Computed values

With GGA-PBEsol, we obtain for Co4 cluster adsorbed on clean alpha-MoO₃(010) (most favorable adsorption geometry found, cluster unreacted with the surface) (remark: the same calculation in r2SCAN+rVV10 missed its lab check; may include a change of the surface itself; an atom lies within the surface; the flat form isn't level) an E/atom above the bulk metal of 1.16 eV, a cluster binding energy per atom with respect to atoms in vacuum (> 0 if bound) of 4.66 eV and a fragmentation energy into adsorbed clusters of 2 and 2 atoms of -0.06 eV.
Calculations on Fe_5 on unpassivated Si(100) p(2×2) (buckled-dimer reconstruction) (most favorable adsorption geometry found, cluster unreacted with the surface) with rev-vdW-DF2 (remark: the same calculation in r2SCAN+rVV10 missed its lab check; an atom lies within the surface; rests on an intact structure that is metastable against reacting with the surface; the flat form isn't level) yield an E/atom above the bulk metal of 0.76 eV and a cluster binding energy per atom with respect to atoms in vacuum (> 0 if bound) of 4.27 eV.
Calculations on Re2/MoS₂ monolayer, freestanding, with 1 in 16 top S atoms vacant (most favorable adsorption geometry found, cluster unreacted with the surface) with GGA-PBEsol (remark: the same calculation in r2SCAN+rVV10 missed its lab check; rests on an intact structure that is metastable against reacting with the surface; the flat form isn't level) yield an E/atom above the bulk metal of 3.32 eV and a cluster binding energy per atom with respect to atoms in vacuum (> 0 if bound) of 5.46 eV.
Calculations on the Au_3 cluster on a 1T-SnS₂ monolayer (most favorable adsorption geometry found, cluster unreacted with the surface) with GGA-PBEsol (remark: the same calculation in r2SCAN+rVV10 missed its lab check; a much lower form may have been missed; the flat form may be barely stable, or a saddle) yield an E/atom above the bulk metal of 1.24 eV and a cluster binding energy per atom with respect to atoms in vacuum (> 0 if bound) of 2.49 eV.